## ordered La2NBr0.5Cl0.5 [P-6m2]
r2SCAN results
average partial charge on lanthanum by Bader partitioning: 1.37 e
average partial charge on nitrogen by Bader partitioning: -1.87 e
average partial charge on bromine by Bader partitioning: -0.85 e
average partial charge on chlorine by Bader partitioning: -0.89 e

## K4Ca(CN2)3 [Im-3m]
r2SCAN results
average partial charge on potassium by Bader partitioning: 0.81 e
average partial charge on calcium by Bader partitioning: 1.63 e
average partial charge on carbon by Bader partitioning: 1.64 e
average partial charge on nitrogen by Bader partitioning: -1.63 e

## Mn3Ni12Ag [P4/mmm]
r2SCAN results
average partial charge on manganese by Bader partitioning: 0.68 e
average partial charge on nickel by Bader partitioning: -0.16 e
average partial charge on silver by Bader partitioning: -0.18 e

## Cu5AuGe [Cmmm]
r2SCAN results
average partial charge on copper by Bader partitioning: 0.12 e
average partial charge on gold by Bader partitioning: -0.57 e
average partial charge on germanium by Bader partitioning: -0.04 e